Calculated properties

orthorhombic zirconium nickel silicide Zr<sub>2</sub>Ni<sub>3</sub>Si<sub>4</sub> (Cmce, #64); r²SCAN; mismatch between the filled Ni d states and palladium's 0.42 eV
tetragonal scandium nickel boride ScNi<sub>2</sub>B<sub>2</sub> (I4/mmm, #139); r²SCAN+rVV10; mismatch between the filled Ni d states and palladium's 0.44 eV
tetragonal scandium nickel silicide ScNi<sub>2</sub>Si<sub>2</sub> (I4/mmm, #139); r²SCAN; mismatch between the filled Ni d states and palladium's 0.39 eV
tetragonal zirconium nickel arsenide ZrNi<sub>4</sub>As<sub>2</sub> (P4<sub>2</sub>/mnm, #136); r²SCAN; mismatch between the filled Ni d states and palladium's 0.50 eV
tetragonal hafnium zirconium nickel silicide HfZrNi<sub>4</sub>Si<sub>4</sub> (P4/mmm, #123); r²SCAN; mismatch between the filled Ni d states and palladium's 0.29 eV
tetragonal uranium nickel boride UNi<sub>4</sub>B<sub>2</sub> (P4<sub>2</sub>/mnm, #136); r²SCAN; mismatch between the filled Ni d states and palladium's 0.30 eV
θ-Ni<sub>2</sub>Si; r²SCAN; mismatch between the filled Ni d states and palladium's 0.23 eV